Computed values

Within DFT (r2SCAN), Zr2Pt2SiGe [Pmn21] is found to have an energy of mixing from ZrPtSi and ZrPtGe in the Pnma structure of -1.432 meV/atom.

Within vdW-DF3-opt1, a neutral aluminum-on-phosphorus antisite defect (site 1 of 5) in In₄Al₂NP₅ [Pm] (24 atoms per supercell, pure elements as reference) (remark: doubtful: it includes the strain energy of another functional's geometry) is found to have a formation energy of 3.12 eV.